Computed values

potassium cobalt telluride (K2CoTe2) in Ibam, orthorhombic, NSP calculation by optB88-vdW (remark: doubtful: it includes the strain energy of another functional's geometry) => energy relative to the ferromagnetically initialized state 146.1 meV per Co atom